Formula, Space group, System, Method, Result
LiAgGa2Te4, I-4, at 300 K, r2SCAN+rVV10, lattice thermal conductivity along the a axis 2.5 W/(m·K); b-axis lattice thermal conductivity 2.5 W/(m·K); c-axis lattice thermal conductivity 2.4 W/(m·K)
Ca6SnO8, Fm-3m, at 300 K, r2SCAN, lattice contribution to the thermal conductivity 8.6 W/(m·K); isotope-pure lattice thermal conductivity (LTC) 8.7 W/(m·K); lattice thermal conductivity at a grain size of 100 nm 5.1 W/(m·K); phonon thermal diffusivity D_ph 3.6 mm²/s; constant-volume heat capacity 2.37 MJ/(m³ K); heat-capacity-weighted mean anharmonic linewidth relative to frequency (%) 1.7
AuRhS2, "C2/c, no. 15", 300 K, r2SCAN, lattice thermal conductivity along the a axis 10 W/(m·K); b-axis lattice thermal conductivity 14 W/(m·K); c-axis lattice thermal conductivity 13 W/(m·K)
CrGeS3, "P21/m, no. 11", 300 K, r2SCAN+rVV10, lattice thermal conductivity along the a axis 9.6 W/(m·K); b-axis lattice thermal conductivity 14 W/(m·K); c-axis lattice thermal conductivity 1.4 W/(m·K)
chalcopyrite cadmium tin phosphide, "I-42d, no. 122", 600 K, r2SCAN+rVV10, lattice thermal conductivity along the a axis 7.0 W/(m·K); b-axis lattice thermal conductivity 7.0 W/(m·K); c-axis lattice thermal conductivity 7.1 W/(m·K)
Sr3Ga3N5, "P-1, no. 2", 300 K, r2SCAN, lattice thermal conductivity along the a axis 3.8 W/(m·K); b-axis lattice thermal conductivity 3.4 W/(m·K); c-axis lattice thermal conductivity 4.0 W/(m·K)
Mn4Nb2O9, P-3c1, at 600 K, r2SCAN+U, lattice thermal conductivity along the a axis 2.3 W/(m·K); b-axis lattice thermal conductivity 2.3 W/(m·K); c-axis lattice thermal conductivity 2.5 W/(m·K)
LiLa4AuO8, "Cmmm, no. 65", 300 K, r2SCAN, lattice thermal conductivity along the a axis 5.7 W/(m·K); b-axis lattice thermal conductivity 3.5 W/(m·K); c-axis lattice thermal conductivity 5.5 W/(m·K)
ScAlO3, R-3, at 300 K, r2SCAN, lattice thermal conductivity along the a axis 15 W/(m·K); b-axis lattice thermal conductivity 15 W/(m·K); c-axis lattice thermal conductivity 16 W/(m·K)
ferric selenide (Fe2Se3), "C2/m, no. 12", 300 K, r2SCAN, lattice contribution to the thermal conductivity 0.95 W/(m·K); isotope-pure lattice thermal conductivity (LTC) 0.95 W/(m·K); lattice thermal conductivity at a grain size of 100 nm 0.86 W/(m·K); phonon thermal diffusivity D_ph 0.47 mm²/s; constant-volume heat capacity 2.02 MJ/(m³ K); heat-capacity-weighted mean anharmonic linewidth relative to frequency (%) 6.2
LiCaAlN2, P21/c, at 600 K, r2SCAN, lattice thermal conductivity along the a axis 4.4 W/(m·K); b-axis lattice thermal conductivity 5.0 W/(m·K); c-axis lattice thermal conductivity 5.1 W/(m·K)
CoSbS, Pbca, at 600 K, r2SCAN, lattice contribution to the thermal conductivity 7.1 W/(m·K); isotope-pure lattice thermal conductivity (LTC) 7.2 W/(m·K); lattice thermal conductivity at a grain size of 100 nm 4.6 W/(m·K); phonon thermal diffusivity D_ph 3.0 mm²/s; constant-volume heat capacity 2.40 MJ/(m³ K); heat-capacity-weighted mean anharmonic linewidth relative to frequency (%) 0.91